The (0001) facet of Ba2InAlO5 (P6_3/mmc) (terminated by half a layer of BaO, with Al beneath) was studied in r2SCAN, where its out-of-plane displacement of outer oxygen atoms (positive away from the slab centre) equals -0.03 Å and its out-of-plane displacement of outer barium atoms (positive away from the slab centre) equals -0.25 Å. Within r²SCAN+rVV10, the (100) facet of CuGaGeTe4 (I-4) (terminated by 2 Te, with CuGaGe beneath) is found to have an out-of-plane displacement of outer tellurium atoms (positive away from the slab centre) of -0.10 Å.